Calculated properties

Y₃La₅Sb₈ (R-3m, rhombohedral), ε_biax = +2.25% in the (0001) plane, all other strains zero; PBEsol; energy relative to the unstrained structure: 12.52 meV/atom; mean in-plane stress σ∥ (positive = tensile): 2.755 GPa
SnGe4Si7 (P3m1), +3% biaxial strain in the (0001) plane; PBEsol; energy relative to the unstrained structure: 19.98 meV/atom; mean in-plane stress σ∥ (positive = tensile): 4.617 GPa
SnSeTe (C2/m, monoclinic), -0.5% (100) biaxial strain; PBEsol; energy relative to the unstrained structure: 0.207 meV/atom; mean in-plane stress σ∥ (positive = tensile): -0.175 GPa
Mg4Pt2GaSn (P-6m2), +1% uniaxial strain along [1-100]; SevenNet-0 (machine-learned potential); energy relative to the unstrained structure: 0.333 meV/atom; σ (uniaxial, tension positive): 0.561 GPa
C₄H₉N₅ (C2/c, monoclinic), -0.5% (001) biaxial strain; rVV10; energy relative to the unstrained structure: 0.056 meV/atom; mean in-plane stress σ∥ (positive = tensile): -0.224 GPa
V3Ru2 (P4/mmm), +2% biaxial strain in the (110) plane, other dimensions held; SevenNet-0 (machine-learned potential); energy relative to the unstrained structure: 16.79 meV/atom; mean in-plane stress σ∥ (positive = tensile): 9.228 GPa
ZnAl2SnN4 (Pm), +1% biaxial strain in the (001) plane; PBEsol; energy relative to the unstrained structure: 2.227 meV/atom; mean in-plane stress σ∥ (positive = tensile): 3.331 GPa
Bi₂NiMn₆ (P-62m, hexagonal), -3% (10-10) biaxial strain; MACE-MPA-0 (machine-learned potential); energy relative to the unstrained structure: 7.051 meV/atom; mean in-plane stress σ∥ (positive = tensile): -2.382 GPa
CaGe₂P₂ (R-3m, rhombohedral), -0.8% (0001) biaxial strain; PET-MAD-S 1.6 (machine-learned potential); energy relative to the unstrained structure: 0.903 meV/atom; mean in-plane stress σ∥ (positive = tensile): -0.933 GPa
Mn₂Pd₃Fe₃ (Pmmm, orthorhombic), -0.8% (001) biaxial strain; PET-OMat-S (machine-learned potential) (remark: not the ground state); energy relative to the unstrained structure: 1.316 meV/atom; mean in-plane stress σ∥ (positive = tensile): -1.925 GPa
β-Cr₂N (P-31m, trigonal), uniaxial [0001] strain of -2.4%; CHGNet 0.3.0 (machine-learned potential); energy relative to the unstrained structure: 1.701 meV/atom; σ (uniaxial, tension positive): -2.385 GPa
Pd5Ag2Cu2Sn3 (Imm2), -1.2% uniaxial strain along [001]; PET-OMat-S (machine-learned potential); energy relative to the unstrained structure: 0.448 meV/atom; σ (uniaxial, tension positive): -0.694 GPa